[r2SCAN] PtSr (P6_3/mmc): magnetic moment per atom = 0.0 μ_B/atom
[r2SCAN] SrPtSi3 (I4mm): magnetic moment per atom = 0.0 μ_B/atom
[r2SCAN+rVV10] RbAuC4 (R-3m): magnetic moment per atom = 0.0 μ_B/atom
[r2SCAN] Ag2LaSi2 (I4/mmm): magnetic moment per atom = 0.0 μ_B/atom